{"formula": "Ta(HBr)(NH2)Br3 on N-terminated ε-TaN(10-11)", "xc": "rev-vdW-DF2", "tantalum–nitrogen bond length in the adsorbate [Å]": 2.23, "nitrogen–hydrogen bond length in the adsorbate [Å]": 1.03}
{"formula": "Si", "sg": "Fd-3m", "case": "Sb on Si's site at the 90° Shockley partial, Burgers vector 1/6⟨112⟩, line along ⟨110⟩, glide plane (111), core structure: glide set, with the single-period reconstruction, one defect per 15.4 Å of line", "xc": "dielectric-dependent r²SCAN hybrid on r²SCAN geometries", "remark": "the same calculation in r2SCAN missed its lab check", "segregation energy to the dislocation for charge state +1, sign chosen so that positive means attraction [eV]": 0.29}
{"formula": "intermediate complex in the ligand exchange NbBr5 + Al(C2H5)3 → Nb(C2H5)Br4 + Al(C2H5)2Br in the gas phase", "case": "singlet, both breaking and forming bonds present", "xc": "ωB97X-D3(BJ)", "ΔS with respect to the free reactants at 298 K and 1 bar [J/(mol K)]": -210.7, "r(Nb–H) for the extra bond linking the two reactants [Å]": 2.16, "order of the additional niobium-hydrogen bond between the two reacting species from Mayer analysis": 0.16, "Hirshfeld charge of the first reactant fragment [e]": 0.09}
{"formula": "ZrN", "sg": "Fm-3m", "case": "(111)[11-2] shear loading, all other σ_ij = 0", "xc": "r2SCAN", "ΔV/V_0 at shear strain γ = 1.4% [%]": 0.0, "ΔV/V_0 at shear strain γ = 3.5% [%]": 0.1, "ΔV/V_0 at shear strain γ = 7% [%]": 0.4, "ΔV/V_0 at shear strain γ = 10.5% [%]": 0.8, "ΔV/V_0 at shear strain γ = 14% [%]": 1.5, "ΔV/V_0 at shear strain γ = 17.5% [%]": 2.4}
{"formula": "H/HfN(100) adlayer system with atomic H on the mixed Hf/N termination", "case": "supercell area of 1.03 nm²", "xc": "optB88-vdW//rev-vdW-DF2", "remark": "not checked against measurements; the program warned about an electronic state", "E_f per adsorbate at 17.5 nm⁻² (average, referenced to H2(g)) [eV]": -0.26, "E_f per adsorbate at 19.5 nm⁻² (average, referenced to H2(g)) [eV]": -0.24, "E_f per adsorbate at 23.4 nm⁻² (average, referenced to H2(g)) [eV]": -0.15}
{"formula": "hydroxylated (101) surface of α-cristobalite SiO2, 4.9 OH nm⁻², all single silanols", "case": "reaction O-H* + SiH2I2 → O-SiH2I* + HI (first ligand exchange), 1.63 nm² supercell", "xc": "transition-state theory on HSE06-D3(BJ)//r²SCAN+rVV10", "remark": "r2SCAN+rVV10 missed its lab check on barriers", "log10(rate/s⁻¹) per free site from the gas at 1 Torr, 100 °C": -1.8, "log10(rate/s⁻¹) per free site from the gas at 1 Torr, 200 °C": -1.5, "log10(rate/s⁻¹) per free site from the gas at 1 Torr, 300 °C": -1.3, "log10(rate/s⁻¹) per free site from the gas at 1 Torr, 400 °C": -1.1, "log10 of the rate constant in s⁻¹ from the adsorbed state at 100 °C": 2.2, "log10 of the rate constant in s⁻¹ from the adsorbed state at 200 °C": 4.2}
{"formula": "O vacancy with 2 La substituting for 2 neighboring Hf near the a-HfO2/a-In3GaZn2O8 interface", "case": "distance from interface 1 into the amorphous HfO2: 0.1 Å", "xc": "HSE06", "remark": "one site in one model", "net magnetic moment (spin only) in charge state 0 [μ_B]": 0.00}
{"formula": "Nb", "sg": "Im-3m", "case": "Zn on Nb's site at the top of the slip by 1/2[1-11] on (110)", "xc": "PBEsol on r²SCAN geometries", "remark": "not checked against measurements", "segregation energy at the site closest to the fault plane (negative = bound) [eV]": -0.026}
{"formula": "adsorbate-free W (110) facet", "case": "Hf atom (in Br4Hf; bonded to 4 Br, and to 4 W of the surface) of reacted HfBr4 (split into Br2Hf (on W) and 2 × Br (on W)), adsorbed at an areal density of 0.88/nm²", "xc": "r²SCAN ΔSCF on r²SCAN+rVV10 geometries", "remark": "its lab check passed, but had no case like this; its calibration, in a metal, may not carry over; other products may be lower; less sure for a transition metal in a compound", "Hf 4f7/2 BE (vs. E_F, one-point calibration to experiment) [eV]": 15.07}
{"formula": "bare WC(0001), ending in W", "case": "reaction Hf(NMe2)4 → C8H23HfN4* + H* (by C-H scission; Hf(NMe2)4 = tetrakis(dimethylamido)hafnium), 0.88 nm² cell", "xc": "r²SCAN+rVV10", "remark": "this method missed its lab check on barriers; crowded by its periodic images", "surface reaction barrier starting from the adsorbed state [eV]": 0.64, "saddle-point energy relative to the isolated reactants [eV]": -3.35}
{"formula": "N_Si defect 5.0 Å beneath the Ni/Si-terminated (010) surface of NiSi", "case": "indexed with b < a < c", "xc": "BEEF-vdW on rescaled rev-vdW-DF2 geometries", "remark": "the same calculation in rev-vdW-DF2 missed its lab check on pure metals", "ΔE_sub (N from NH3(g) − 3/2 H2(g), Si to Si(s)) [eV]": 3.70}
{"formula": "adsorbate-free (111) surface of CoSi2 whose outermost trilayer is Si-Co-Si", "case": "H2 adsorbed, surface cell area 1.10 nm², p = 10 Pa", "xc": "transition-state theory on r²SCAN+rVV10", "remark": "not checked against measurements", "log10 θ_mol,eq (fractional, non-reactive) at 250 °C": -6.2}
{"formula": "the aqueous reaction H2O + Y(OH)2(OHf(OH)3)(H2O) → Hf(OH)4 + Y(OH)3(H2O)", "case": "undissociated molecules at 1 mol/L in pure water, no explicit solvent", "xc": "DLPNO-CCSD(T)/CBS//B3LYP-D4 plus ωB97M-V/SMD solvation", "remark": "checked against only a few measurements", "Gibbs free energy change for the reaction at 25 °C [kJ mol⁻¹]": 18.9}
{"formula": "product complex of the gas-phase reaction Al(CH3CH(CH3)O)(CH3)2 + HOSiH2OSiH2OH → Al(OSiH2OSiH2OH)(CH3)2 + CH3CH(CH3)OH", "case": "singlet; path: proton relay through the neighboring OH; second reactant: a molecular model of a pair of neighbouring silanols; surface modeled: silica", "xc": "ωB97X-D3(BJ)", "Al–O distance (bond formed in the reaction) [Å]": 1.75, "MBO of the Al–O bond that forms in the reaction": 0.95, "H–O distance for the shorter bond formed in the reaction [Å]": 0.97, "Mayer bond order of the shorter H-O bond formed in the reaction": 0.91, "H–O bond length (longer bond formed by the reaction) [Å]": 0.99, "Mayer bond order of the longer H-O bond formed in the reaction": 0.87}
{"formula": "first transition state in the aqueous oxidation of the Si-Si bond of Si(SiH3)(OH)2-SiH3 (a cluster model of silicon) by peracetic acid", "case": "3 further explicit waters, etchant at 1 mol/L, multistep oxidation; at this point: Si-O forms and 3 H transfers", "xc": "B3LYP-D4/C-PCM", "d(Si–Si) for the bond to the leaving group [Å]": 2.372, "abs(ν_imag) [cm⁻¹]": 481, "forming Si–O bond distance [Å]": 1.942, "angle between the forming bond and the leaving-group bond [degrees]": 82}
{"formula": "the gas-phase ion-pair formation e⁻ + La(SMe)3 → La(SMe)2⁺ + SMe⁻ + e⁻", "xc": "ωB97M-V//ωB97X-D3(BJ)", "remark": "not checked against measurements", "0 K thermochemical threshold energy [eV]": 7.28}
{"formula": "gaseous Ta(OMe)3", "case": "name: trimethoxotantalum", "xc": "ωB97M-V//ωB97X-D3(BJ)", "remark": "not checked against measurements; the ion is at best metastable", "AEA [eV]": -0.43}
{"formula": "Al/Sc-terminated (111) face of Al3Sc with one antimony atom substituted at a top-layer aluminum site", "xc": "BEEF-vdW on rescaled rev-vdW-DF2 geometries", "remark": "the same calculation in rev-vdW-DF2 missed its lab check on pure metals", "ΔE_sub (Sb from SbH3(g) − 3/2 H2(g), Al to Al(s)) [eV]": -2.21, "segregation energy ΔE_seg referenced to a like site 4.9 Å beneath the surface (negative values favour this site) [eV]": -1.48}
{"formula": "single Li atom on freestanding 1H-phase MoSe2 monolayer with both Se atoms removed from each of two neighbouring columns", "xc": "RPBE on r²SCAN+rVV10 geometries", "remark": "the same calculation in r2SCAN+rVV10 missed its lab check", "binding energy at the global-minimum site with respect to the free atom, positive if bound [eV]": 2.66, "E_TS (through-sheet penetration, free atom = 0) [eV]": -1.33, "energy relative to an adatom on the pristine sheet at its deepest site [eV]": -1.58, "energy of the penetration transition state referenced to the adatom on the pristine sheet [eV]": -0.25}
{"formula": "Cu(acac)2 adsorbed on Al-terminated θ-CuAl2(001) precovered with 2.7 CH3CH(CH2)CH3 per nm²", "case": "1.83 nm² cell, acac: acetylacetonate", "xc": "RPBE//rev-vdW-DF2", "remark": "the same calculation in rev-vdW-DF2 missed its lab check on clean surfaces; the surface itself rearranges; it may split as it lands; the search may have missed a lower arrangement of the layer", "binding energy to the surface (negative if bound) [eV]": 0.06}
{"formula": "(111)Si/SiO2 structure", "case": "O atom (bonded to 2 Si at 1.60 to 1.61 Å with an angle of 149°; 5.5 Å into the amorphous SiO2 from the interface) in a stack", "xc": "PBEsol ΔSCF on HSE06 geometries", "remark": "atoms' shifts narrowly missed their lab check; one small model of the interface", "E_B − ⟨E_B⟩ for O 1s (average taken inside the amorphous SiO2) [eV]": -0.07, "initial-state shift ΔE_B of the O 1s level relative to its mean in the interior of the amorphous SiO2 [eV]": -0.02, "screening contribution to the O 1s binding energy shift relative to the average in the amorphous SiO2 interior [eV]": -0.05}
{"formula": "monoclinic HfO2", "case": "interstitial boron atom, spin-polarized, total moment 1 μB at charge state -2 and 0 μB at charge state -3, not the lowest-energy structure but a metastable one at charge state -3", "xc": "HISS + one-dimensional multiphonon theory with HSE06 coupling", "remark": "one charge is never the lowest (negative U); such values missed their lab check badly, and real capture can be far faster", "direct multiphonon electron capture cross-section at room temperature, charge state -2 [cm²]": 7.2e-19}
{"formula": "a-InGaO (In:Ga = 1:1)", "case": "O atom (of a hydroxyl; neighbours In at 2.07 Å (which has 4 O), In at 2.18 Å (5 O); H at 0.981 Å; 0.98 Å from the defect) at interstitial H (charge +1; as a hydroxyl; nearest metals In at 2.6 Å, In at 2.7 Å, Ga at 2.8 Å, In at 2.8 Å and Ga at 2.9 Å)", "xc": "HSE06 ΔSCF on r²SCAN geometries", "remark": "a learned potential made the glass; without the cell's charged background, about 0.2 eV higher per unit of positive charge", "O 1s XPS binding energy shift vs. the mean over O atoms in the defect-free film [eV]": 1.34}
{"formula": "the reaction (CH3)3CNH2* → (CH3)3CNH* + H* on Mo(110)", "xc": "r²SCAN+rVV10//rev-vdW-DF2", "remark": "the same calculation in rev-vdW-DF2 missed its lab check", "activation barrier relative to the adsorbed reactant [eV]": 0.68, "transition-state energy relative to the gas-phase reactant [eV]": -0.81}
{"formula": "β-Ga2O3", "case": "cobalt substituting for gallium, charge +1, spin 1/2, on the Ga site with 6 O at a mean 2.00 Å, about Cs symmetry, nucleus: Ga with 4 O at 1.82 to 1.90 Å, 3.3 Å from the atom with the most spin", "xc": "HSE06", "remark": "the isotropic part lacks core polarization", "principal value of A(⁶⁹Ga) closest to zero [MHz]": 10.7, "intermediate-magnitude principal value of the ⁶⁹Ga hyperfine tensor [MHz]": 10.8, "largest-magnitude principal value of the ⁶⁹Ga hyperfine tensor [MHz]": 16.1}
{"formula": "cleavage of the Al–Sb bond by H3PO4 in water for the Al(OH)2(H2O)-SbH2 cluster model of AlSb", "case": "1 M etchant, 3 more waters treated explicitly, bond from the metal to the incoming group forms first", "xc": "r²SCAN-D4/SMD//B3LYP-D4", "remark": "this method missed its lab check; the change with temperature is unreliable; the metal has fewer neighbors than in many solids, so may react far more easily than its film; the metal may hold too few waters; ωB97M-V's barriers on metals are below measured ones", "log10(k_Eyring/s⁻¹) per bond at 80 °C with 1 mol/L etchant": 7.1, "log10(k_Eyring/s⁻¹) per bond at 160 °C with 1 mol/L etchant": 8.0}
{"formula": "the gas-phase reaction Al(NH2)(NMe2)2 → Al(NMe2)2 + NH2", "xc": "CCSD(T)//PBE0-D3(BJ)", "remark": "not checked against measurements", "DH_298 (bond dissociation enthalpy) [kJ mol⁻¹]": 445.1}
{"formula": "CH3CH2CH2CH3 adsorbed on the Si-terminated TiSi(210) surface (b < c < a)", "xc": "RPBE//rev-vdW-DF2", "remark": "the same calculation in rev-vdW-DF2 missed its lab check", "binding energy to the surface (negative if bound) [eV]": 0.24, "formation energy ΔE_f with respect to gaseous CH4 and H2 [eV]": 2.62}
{"formula": "NH adsorbed on the Ru(0001) surface with 9.8 preadsorbed NH per nm²", "case": "supercell area of 1.02 nm²", "xc": "rev-vdW-DF2", "nearest surface Ru distance from adsorbate N [Å]": 1.98, "nitrogen–hydrogen bond length in the adsorbate [Å]": 1.03}
{"formula": "zinc-blende SiGe", "sg": "F-43m", "case": "interstitial hydrogen atom paired with an interstitial oxygen atom, +1 charge state in the ordered alloy", "xc": "r2SCAN", "remark": "such values missed their lab check; one k-point can split like atoms by about 0.3 eV", "initial-state Ge 2p core-level binding energy shift relative to the pristine crystal for an atom 2.1 Å from the defect center [eV]": 0.93, "initial-state Ge 2p core-level binding energy shift relative to the pristine crystal for an atom 2.7 Å from the defect center [eV]": 0.18, "initial-state Ge 2p core-level binding energy shift relative to the pristine crystal for an atom 3.1 Å from the defect center [eV]": 0.44, "initial-state Ge 2p core-level binding energy shift relative to the pristine crystal for an atom 3.4 Å from the defect center [eV]": 0.16, "initial-state Ge 2p core-level binding energy shift relative to the pristine crystal for an atom 3.6 Å from the defect center [eV]": 0.35, "initial-state ΔE_B(Ge 2p), defective minus perfect crystal, for a single atom 3.8 Å from the defect centre (lower signed value of 2 site types there) [eV]": 0.26}
{"formula": "gaseous Mo(CH2CHCH2)Cp(CO)2", "case": "at 10 Pa with 100 Pa N2 as the bath gas", "xc": "unimolecular rate theory on r²SCAN-D4//PBE0-D3(BJ)", "remark": "the same calculation in ωB97M-V missed its lab check on main-group rates; a ground state's spin is unsure", "log10 of the upper limit to the total single-step unimolecular decomposition rate in s⁻¹ at 100 °C": -13.6, "log10 of the upper limit to the total single-step unimolecular decomposition rate in s⁻¹ at 200 °C": -6.8, "log10 of the upper limit to the total single-step unimolecular decomposition rate in s⁻¹ at 300 °C": -2.4, "log10 of the upper limit to the total single-step unimolecular decomposition rate in s⁻¹ at 400 °C": 0.7, "T(k_tot,upper = 0.01 s⁻¹) for one-step unimolecular decomposition [°C]": 310}
{"formula": "amorphous InGaZnO4 (cooled at 270 K/ps)", "case": "In atom (neighbours O at 2.05, 2.07, 2.17, 2.24 and 2.26 Å; nearest metal Ga at 3.11 Å; 2.27 Å from the defect) at an O vacancy (charge +2; the missing O was bonded to 3 In; nearest metals In at 2.3 Å, In at 2.5 Å, In at 2.7 Å, In at 3.2 Å and Ga at 3.5 Å)", "xc": "r²SCAN ΔSCF", "remark": "not checked against measurements; a learned potential made the glass; without the cell's charged background, about 0.2 eV higher per unit of positive charge", "In 3d XPS binding energy shift vs. the mean over In atoms in the defect-free film [eV]": 0.02}